According to r²SCAN, tetragonal barium rhodium germanide BaRh2Ge2 (space group I4/mmm, #139) has a cell parameter a of 4.187 Å, a lattice constant c of 12.20 Å, a ρ_calc of 7.586 g cm⁻³, a mean NN distance of 2.640 Å and a shortest interatomic contact of 2.432 Å.
At the r²SCAN level, orthorhombic ordered Cd0.25Zn0.75S (space group Pmn21, #31) shows a cell parameter a of 3.877 Å, a unit-cell parameter b of 6.767 Å, a lattice constant c of 12.77 Å, a ρ_calc of 4.329 g cm⁻³, a mean NN distance of 2.359 Å and a shortest interatomic contact of 2.321 Å.
At the r²SCAN level, rhombohedral Ti-Al compound Ti3Al2 (space group R-3m, #166) shows a cell parameter a of 4.481 Å and a lattice constant c of 14.24 Å.
At the r²SCAN level, lead at the bismuth position (site 2 of 2) in a sheet of SnGeBi4Te8 (1 of 8 replaced) shows a cell parameter a of 4.369 Å, a unit-cell parameter b of 7.625 Å, a distance between the outermost atomic planes of 11.19 Å, a ⟨dNN⟩ (dopant site, 6-fold coordination) of 3.251 Å and a ΔA_atom/A_atom of -0.334 %.
According to r²SCAN, orthorhombic In6GaPAs6 (space group Imm2, #44) has a cell parameter a of 4.254 Å, a unit-cell parameter b of 4.254 Å and a lattice constant c of 42.15 Å.
According to r2SCAN+rVV10, ruthenium at the tin position in 2H-tin(IV) sulfide (space group P-3m1, #164) (1 of 9 replaced) has a cell parameter a of 3.649 Å, a lattice constant c of 5.876 Å, a ⟨dNN⟩ (dopant site, 6-fold coordination) of 2.400 Å and a relative variation of the volume per atom of -2.151 %.
According to r²SCAN, orthorhombic cadmium zinc sulfide Cd2ZnS3 (space group Pmn21, #31) has a cell parameter a of 4.018 Å, a unit-cell parameter b of 12.23 Å and a lattice constant c of 5.682 Å.
At the r²SCAN level, orthorhombic ordered Ga0.8Al0.2Sb (space group F222, #22) shows a cell parameter a of 3.155 Å, a unit-cell parameter b of 7.709 Å and a lattice constant c of 38.60 Å.
At the r²SCAN level, phosphorus at the selenium position (next to 3 Mo and 1 Y) in rhombohedral yttrium molybdenum selenide YMo6Se8 (space group R-3, #148) (1 of 16 replaced) shows a cell parameter a of 9.496 Å, a lattice constant c of 11.80 Å, a ⟨dNN⟩ (dopant site, 4-fold coordination) of 2.508 Å and a relative variation of the volume per atom of -0.594 %.
According to r²SCAN, tantalum at the niobium position in monoclinic YNbO4 (yttrium niobate) (space group P2/c, #13) (1 of 4 replaced) has a cell parameter a of 5.110 Å, a unit-cell parameter b of 5.436 Å, a lattice constant c of 5.311 Å, a ⟨dNN⟩ (dopant site, 4-fold coordination) of 1.918 Å and a relative variation of the volume per atom of 0.076 %.
When AlB2 (P6/mmm) is measured, a = 3.005, c = 3.25 Å (hexagonal). According to r²SCAN, hexagonal AlB2 (aluminum diboride) (space group P6/mmm, #191) has a cell parameter a of 2.995 Å and a lattice constant c of 3.263 Å.
According to r²SCAN, tetragonal La-Pd-Zn-Al compound La2Pd3Zn4Al (space group P-4m2, #115) has a cell parameter a of 4.138 Å and a lattice constant c of 11.34 Å.
At the GGA-PBEsol level, tetragonal CuAl2O4 (copper aluminate) (space group I41/amd, #141) shows a cell parameter a of 5.712 Å and a lattice constant c of 8.081 Å.
According to r²SCAN, K substituting for Cs in CsMg2Cd2As3 (space group P-4m2) (1 in 4) has a cell parameter a of 4.485 Å, a lattice constant c of 10.80 Å, a ⟨dNN⟩ (dopant site, 20-fold coordination) of 4.171 Å and a relative variation of the volume per atom of -1.221 %.
According to GGA-PBEsol, boron at the gallium position in rhombohedral ordered In0.5Ga0.5As (space group R-3m, #166) (1 of 7 replaced) has a cell parameter a of 3.892 Å, a lattice constant c of 19.00 Å, a ⟨dNN⟩ (dopant site, 6-fold coordination) of 2.470 Å and a relative variation of the volume per atom of 1.667 %.
At the r²SCAN level, monoclinic hafnium tantalum niobium carbide Hf3TaNb3C7 (space group Cm, #8) shows a cell parameter a of 5.563 Å, a unit-cell parameter b of 3.212 Å and a lattice constant c of 18.45 Å.